Calculated properties

ZrSi2 [Cmcm], solute La atoms, element-rich limits at μi = μi(pure element) or where a vacancy formation energy reaches zero, other compounds neglected; PBEsol on r2SCAN geometries (remark: the same calculation in r2SCAN missed its lab check); equilibrium activation energy of diffusion by Si vacancies, from its most stable site (Zr-rich) 0.14 eV; equilibrium activation energy of diffusion by Si vacancies, from its most stable site (Si-rich) 4.70 eV